First-principles data

VCsF$_{6}$ (space group #148); DFT-r2SCAN; V/N: 17.0 Å³/atom